When the acid-hydrolysis transition state for the Zr-O bond of Zr(OH)F₂-OZr(OH)₃ (ZrO₂ cluster) with H₃O⁺ in water (3 further explicit waters, etchant at 1 mol/L, hydrolysis; at this point: Zr-O breaks) is calculated with B3LYP-D4/C-PCM, the Zr–O(leaving group) distance is 3.137 angstrom and the modulus of the imaginary frequency ωi is 91 cm-1.